Computed values

InRhF$_{6}$ (space group C2/m) (calculated at 300 K) was studied in r2SCAN+rVV10, where its median phonon group velocity (heat-carrying modes, κ$_{max}$ direction) equals 3.2 km s⁻¹ and its τ$_{median}$ of heat carriers along the axis of largest κ equals 1.6 ps.
Within r2SCAN+U, FeH2P2O7 (space group C2/c) is found to have a constant-volume specific heat (Cv, 298 K) of 0.725 kJ/(kg K).